DFT results

Q: What does r²SCAN give for the (001) surface of Sc2Mn3Fe (space group Cmcm)?
A: The surface energy is 1.9 J/m2.

Q: What does PET-MAD, harmonic, on a structure that the potential relaxed and DFT didn't give for GaNbWO$_6$ (space group P2$_1$)?
A: The lowest optical phonon at Γ (negative if imaginary) by a learned potential is 73 cm⁻¹, the highest phonon at Γ without the LO shift by a learned potential is 827 cm⁻¹, the lowest phonon among the waves that double the cell (negative if imaginary) by a learned potential is 48 cm⁻¹, the most imaginary phonon (negative, or 0 if there is none) by a learned potential is 0 cm⁻¹, the top of the phonon spectrum by a learned potential is 828 cm⁻¹ and the mean phonon frequency by a learned potential is 379 cm⁻¹.

Q: What does r²SCAN give for Rh$_2$SiB (space group P-3m1)?
A: The net moment is 0.0 μB/atom.

Q: What does G₀W₀@r2SCAN give for C$_{16}$H$_2$O$_6$N$_{16}$Se$_{18}$S$_2$ (space group P-1)?
A: The calculated excess of the least direct gap over the band gap by G0W0, before the exciton is 0.00 eV.

Q: What does r²SCAN give for the (211) surface of bcc Fe (space group Im-3m)?
A: The work function is 4.0 eV.
When Fe (Im-3m) is measured, the work function is 4.4 eV (photoelectric).

Q: What does r2SCAN+U give for Zn4MnFe3O8 (space group P1)?
A: The density is 5.18 g/cm³ and the energy above competing phases is 53 meV/atom.

Task: estimate the r2SCAN+rVV10 result for MgMoSb$_2$ (space group Pmma).
Answer: energy of formation 0.0 eV/atom

Task: estimate the r²SCAN result for Rh(NO$_2$)$_3$ (space group R-3).
Answer: energy of formation -0.4 eV/atom

Q: What does r²SCAN give for Mo$_2$B$_2$O$_9$ (space group P2$_1$/c)?
A: The shear modulus is 32 GPa and the Young's modulus is 75 GPa.

Q: What does r2SCAN+rVV10 give for Sn2GeO6 (space group P-31m)?
A: The net moment is 0.0 μB/atom.

Q: What does PBEsol+DMFT at 600 K, paramagnetic give for Mn2N3 (space group P-3m1) (double counting: following, bands: pbesol, kelvin: 600)?
A: The paramagnet's gap by DMFT is 0.0 eV, the mass enhancement by DMFT is 1.30, the electronic heat capacity coefficient γ by DMFT, per formula unit is 8.3 mJ/(mol K²), the paramagnet's largest lasting local moment along one axis by DMFT is 0.30 μB and the largest instantaneous local moment along one axis by DMFT is 1.94 μB.

Task: estimate the a test of r2SCAN+U's magnetic order (no splitting calculated) result for TlCoF$_5$ (space group C2/c).
Answer: mean altermagnetic splitting in HSE06 0.000 eV